HSE06 run on ordered Hf0.5Ti1.5IrAl8 (I4mm, No. 107) finished: cell volume per atom = 16.2 Å³ per atom
HSE06 run on Au1 Ir2 Zn3 (P4/mmm, No. 123), aluminum dopant on a zinc site (next to 4 Au, 4 Ir and 6 Zn), 1 in 12 finished: substitutional energy = -1.45 eV
vdW-DF2 run on Fe1 Ga1 Ir1 Ti1 (F-43m, No. 216) finished: DOS within ~0.2 eV of E_F = 0.162 states/eV per atom, ⟨v_F⟩ = 1.853 10⁵ m/s
vdW-DF-C09 run on Ag1 Ni2 Pd6 Sn3 (C2/m, No. 12) (remark: doubtful: it includes the strain energy of another functional's geometry) finished: excess enthalpy over a mechanical mixture of P4/mmm Pd2NiSn and P4/mmm Pd2AgSn = 6.239 meV per atom
PBEsol run on Cu1 P4, (010) surface slab, about 7 Å thick finished: theoretical bandgap energy = 0.00 eV
r²SCAN run on Ir1 Pd3 Pt4(100) slab (I4/mmm, No. 139), 5.8 Å film finished: surface energy per unit area = 2.10 J/m^2
r²SCAN run on InAsO4 (indium arsenate) (Cmcm, No. 63), lead dopant on an indium site, 1 in 8 finished: lattice constant a = 5.611 Å, b lattice parameter = 8.237 Å, lattice parameter c = 6.935 Å, avg. dopant–NN distance (6 neighbors) = 2.333 Å, relative variation of the volume per atom = 1.954 %
OFR2 run on Ca2 Ir1 Zn6 (P-3m1, No. 164) (remark: doubtful: it includes the strain energy of another functional's geometry) finished: E_form = -0.31 eV per atom